{"formula": "SiO₂ (amorphous, Si-CH₃ coverage 4.1 nm⁻²)", "case": "O atom (in CH2O2; bonded to H and C) of reacted HCOOH (turned into C2H5O2 (with CH3 from the slab, on Si)), coverage 0.69 per nm²", "xc": "PBEsol ΔSCF on r²SCAN+rVV10 geometries", "remark": "not checked against measurements; one small patch, and a learned potential made the glass; other products may be lower", "XPS chemical shift of O 1s vs. O bonded to H and C in the free HCOOH molecule [eV]": -2.62}
{"formula": "Pd₂In₃", "sg": "P3̄m1", "case": "averaged over orientations, single crystal with fully diffuse surfaces", "xc": "r²SCAN with spin–orbit coupling + a Boltzmann size-effect model", "remark": "not checked against measurements; its bulk resistivity comes from a calculation that missed its lab check", "line resistivity at 295 K (5 nm CD, aspect ratio 1) [micro-ohm cm]": 40.0, "line resistivity at 295 K (10 nm CD, aspect ratio 1) [micro-ohm cm]": 24.6, "line resistivity at 295 K (20 nm CD, aspect ratio 1) [micro-ohm cm]": 16.7, "line resistivity at 295 K (50 nm CD, aspect ratio 1) [micro-ohm cm]": 12.0}